LDA predicts that the (101) surface of TaRu3Ge2 in P4/mmm (11.4 Å film) has a workfunction of 4.8 eV.
r2SCAN+rVV10 gives the (001) surface of YPo in Fm-3m (15.6 Å film) a workfunction of 3.3 eV.